Task: estimate the HSE06 hybrid DFT result for TaOBr2Cl (C2/m).
Answer: computed minimum direct band gap 3.47 eV, computed band gap including spin-orbit coupling 3.32 eV and computed minimum vertical band gap in the presence of SOC 3.32 eV

Task: estimate the r2SCAN meta-GGA result for TiO(SO4)·H2O (P212121).
Answer: electron effective mass 2.60 m_e

Task: estimate the r2SCAN meta-GGA result for Ta3NbMn4 (Pmmm).
Answer: electric field gradient (EFG) Vzz at niobium nuclei 0.62 ×10²¹ V/m², electric field gradient asymmetry η at the niobium nucleus 0.17, magnitude of CQ(Nb) 4.83 MHz and frequency of the uppermost Nb NQR line 0.803 MHz

Q: What does r2SCAN meta-GGA give for Sr2CaRhO6 (Fm-3m)?
A: The electric field gradient (EFG) Vzz at strontium nuclei is 0.171 ×10²¹ V/m², the electric field gradient asymmetry η at the strontium nucleus is 0.00, the magnitude of CQ(Sr) is 1.26 MHz, the frequency of the uppermost Sr NQR line is 0.210 MHz, the electric field gradient (EFG) Vzz at calcium nuclei is -0.009 ×10²¹ V/m² and the electric field gradient asymmetry η at the calcium nucleus is 0.00.

Q: What does r2SCAN+rVV10 give for LiH2SeI (Pmma)?
A: The hole effective mass along the c axis is 0.75 m_e, the hole effective mass along the a axis is 1.0 m_e and the mh* (∥ b) is 1.9 m_e.

Q: What does r2SCAN meta-GGA give for ScRh5In4 (P4/mmm)?
A: The reflectance (λ = 450 nm) is 42 %, the reflectance (λ = 550 nm) is 47 %, the reflectance (λ = 633 nm) is 50 % and the reflectance (λ = 650 nm) is 50 %.

Q: What does r2SCAN meta-GGA give for the 119Sn Mössbauer effect in NaCuSnO3 (Pnma)?
A: The tin isomer shift referenced to SnO2 or CaSnO3 is 0.30 mm/s, the electric quadrupole splitting at the tin nucleus is -0.93 mm/s, the electric field gradient (EFG) Vzz at tin nuclei is 9.94 ×10²¹ V/m² and the electric field gradient asymmetry η at the tin nucleus is 0.89.

Task: estimate the r2SCAN+rVV10 result for Na2B2O4(OH)4·6H2O (P-1).
Answer: E_form -1.3 eV atom⁻¹
In the lab, it shows a formation enthalpy of -504.8 kcal/mol for NaBO3(H2O)4 (298 K).

Q: What does r2SCAN meta-GGA give for Ni8Ga2B (Immm)?
A: The 3d-projected electron count per Ni site in the occupied bands is 8.8, the occupied Ni 3d band center relative to the Fermi level is -1.97 eV, the 4s-projected electron count per Ga site in the occupied bands is 1.3, the occupied Ga 4s band center relative to the Fermi level is -7.71 eV, the 4p-projected electron count per Ga site in the occupied bands is 2.6 and the occupied Ga 4p band center relative to the Fermi level is -4.10 eV.

Q: What does r2SCAN+rVV10 give for CsAgNpS3 (Cmcm)?
A: The valence-band effective DOS at 300 K is 2.4e+20 per cm³, the valence-band separation Ev1 − Ev2 within the VBM spin channel is 0.00 eV and the separation of the valence-band edges of the two spin channels is 0.36 eV.

Task: estimate the r2SCAN+rVV10 result for La8GeP3Te4 (R-3m).
Answer: hyperbolic bandwidth 0.00 eV and average interband ε₂ between 800 and 2500 nm 3.4

Q: What does r2SCAN meta-GGA give for La6AlGe2 (Immm)?
A: The saturation magnetic polarisation Js is 0.023 T and the spin polarization at the Fermi level is 5 %.